Computed values

[r2SCAN+rVV10//rev-vdW-DF2] HCl* dissociation to Cl* and H* on the Mo(321) surface (remark: not checked against measurements): reaction energy (each species adsorbed separately) = -3.00 eV
[r2SCAN+rVV10//rev-vdW-DF2] BN* dissociation to B* and N* on δ-Ni2Si(100) with Ni termination (indexed with b < a < c) (remark: not checked against measurements): reaction energy (each species adsorbed separately) = 1.15 eV
[RPBE//rev-vdW-DF2] the reaction CHCHCHCHC* → CHCCHCHC* + H* on Ru(10-11) (remark: not checked against measurements): reaction energy (each species adsorbed separately) = -0.10 eV
[RPBE//rev-vdW-DF2] reaction Ta(N(CH3)2)4N* + H* → Ta(N(CH3)2)3N* + HN(CH3)2* on N-terminated ε-TaN(10-11) (remark: this method puts whole depositions too far uphill): reaction energy (each species adsorbed separately) = -1.62 eV